Computed values

Compound  Symmetry  Method  Result
NaMnGe2O6  C2/c  r2SCAN+U  electron effective mass 1.90 electron masses
RbMgAuTe2  Cmme, #67  r2SCAN+rVV10  electron density of states mass 0.77 m_e; effective density of conduction states at 300 K 1.7e+19 per cm³; distance to the next conduction band 0.23 eV; hole mass 1.1 m_e; hole density of states mass 1.7 m_e; effective density of valence states at 300 K 5.6e+19 per cm³